DFT results

Formula	Space group	Method	Remark	Formation energy [eV per atom]	experiment
In2ScYN4	C2/m, monoclinic	PBE	-	-0.73	-
ordered SnS0.5Se0.5	P2_1/m, monoclinic	rev-vdW-DF2	-	-0.54	-
zircon-type hafnium orthosilicate	-	PBEsol	doubtful: it includes the strain energy of another functional's geometry	-3.21	formation enthalpy = -2050.6 kJ/mol, or -3.5422 eV/atom (hafnon (zircon structure), 298 K, drop solution calorimetry)
alpha-cristobalite germanium oxide	P4_12_12, tetragonal	PBE	-	-1.61	GeO2 (phase not stated): formation enthalpy = -580 kJ/mol (298 K)